crystal, symmetry, case, theory, remark, result
MgPb4S2Se3, R3m, "(11-20)-oriented surface, d_slab = 6.2 Å", hybrid DFT (HSE06), "doubtful: the cells may differ in a second way, such as a distortion that only some of them made, so their differences needn't come from the stated change", average distance from each atom to its closest neighbor 2.648 angstrom; film thickness (nucleus to nucleus) 4.389 angstrom; shortest interatomic distance d_min 2.358 angstrom
AlB2-type B2Mg, -, "(10-11)-oriented surface, d_slab = 12.7 Å", DFT-PBEsol, -, mean density of states in a window of roughly ±0.2 eV centred on E_F 0.258 states/eV per atom
Al3AuGe2Y3, P-62m, "(10-10)-oriented surface, d_slab = 6.0 Å", DFT-PBEsol, -, mean density of states in a window of roughly ±0.2 eV centred on E_F 0.277 states/eV per atom
Cl2Ni, P63mc, "atomically thin sheet, 2L", rVV10, -, ionization potential 6.8 eV
C8Mo2Si3Ti3, P3m1, "Ga_Si center (site 1 of 3), doped with 16.7% gallium", DFT (LDA), -, mean density of states in a window of roughly ±0.4 eV centred on E_F 0.353 states/eV per atom
Ti4Mo, P21/m, "(010) surface, 8.7 Å film", hybrid DFT (HSE06), doubtful: it includes the strain energy of another functional's geometry, surface energy γ 2.1 J m-2
HfTaSe2Te2, Cm, -, GAM, -, mean density of states in a window of roughly ±0.2 eV centred on E_F 0.460 states/eV per atom
YPdNiIn, -, "(110) film, about 9 Å thick, with Sn for the outermost In", HISS+SOC, -, mean density of states in a window of roughly ±0.2 eV centred on E_F 0.388 states/eV per atom
InAl2As3, Cmc21, -, HSE12s, -, computed direct band gap 2.081 eV
AuGaSnZr, Pmmm, "V_Au[0] center, cell size N_atoms = 32", DFT-PBEsol, -, mean density of states in a window of roughly ±0.4 eV centred on E_F 0.444 states/eV per atom
Ag3Ga4InS8, P4/m, -, DFT-PBEsol, doubtful: the cell and its end members may not have kept one structure, formation energy referenced to the I4/mcm phases of InGaS2 and AgGaS2 20.22 meV per atom
Ag3Pt2, P42/m, -, SevenNet-0 (machine-learned potential), -, mean atomic volume 17 Å^3/atom
CuS3SrY, P21/m, "(0 1 0)-oriented surface, d_slab = 5.8 Å", DFT (r2SCAN), -, average distance from each atom to its closest neighbor 2.467 angstrom; film thickness (nucleus to nucleus) 5.190 angstrom; shortest interatomic distance d_min 2.220 angstrom
Bi2CaO6, P42/mnm, "Mo_Bi center, 1 out of 8", DFT (LDA), -, computed energy separation between the highest filled and lowest empty states 0.000 eV
2H-BaNiO3, -, "Zr_Ni center, 1 out of 6", hybrid DFT (HSE06), -, computed largest energy gap near the Fermi level 3.154 eV; computed energy separation between the highest filled and lowest empty states 3.154 eV
thortveitite-type As2Ca2O7, C2/m, "S_O center (site 1 of 3), 1 out of 21", hybrid DFT (HSE06), doubtful: the cell's symmetry or starting geometry may have kept it from a lower structure, computed largest energy gap near the Fermi level 3.777 eV; computed energy separation between the highest filled and lowest empty states 3.777 eV